{"formula": "ScIrGa₂ (001)", "sg": "P2₁/m", "case": "4.8 Å thick", "xc": "WC", "remark": "doubtful: it includes the strain energy of another functional's geometry", "surface formation energy [J/m²]": 1.4}
{"formula": "Hf₂SiGeO₈", "sg": "I4̄m2", "xc": "SevenNet-l3i5 (machine-learned potential)", "volume [Å³ per atom]": 11}